Calculated properties

PBEsol run on m-hafnium oxide, N–vacancy pair moving on the O sublattice, path: the lowest for long-range travel along one line, charge +1 (remark: a rival form or path lies close; not checked against measurements) finished: migration volume (positive if pressure raises the barrier) = -3.2 Å^3, strain derivative of the migration barrier for biaxial strain in the (001) plane (tensile positive) = 30 meV/%, strain coefficient of the migration energy under uniaxial tension along [100] = 11 meV/%
r²SCAN run on silicon, Sn–vacancy pair moving on the Si sublattice, path: the lowest for long-range travel, charge -1 (remark: this method missed its lab check) finished: migration volume (positive if pressure raises the barrier) = -4.2 Å^3, dE_m/dε for in-plane biaxial strain, (001) plane (ε > 0 in tension, min. over orientations) = -1 meV/%, dE_m/dε for in-plane biaxial strain, (001) plane (ε > 0 in tension, max. over orientations) = 82 meV/%, minimum strain derivative of the migration barrier over orientations, uniaxial stress along [110] (tensile strain positive) = -79 meV/%, maximum strain derivative of the migration barrier over orientations, uniaxial stress along [110] (tensile strain positive) = 93 meV/%
r²SCAN run on 4H-silicon carbide, S interstitial migration, path: the lowest for long-range travel within one plane, charge 0 (remark: a rival form or path lies close; not checked against measurements) finished: migration volume (positive if pressure raises the barrier) = 0.8 Å^3, strain derivative of the migration barrier for biaxial strain in the (001) plane (tensile positive) = -8 meV/%, minimum strain derivative of the migration barrier over orientations, uniaxial stress along [100] (tensile strain positive) = -5 meV/%, maximum strain derivative of the migration barrier over orientations, uniaxial stress along [100] (tensile strain positive) = 2 meV/%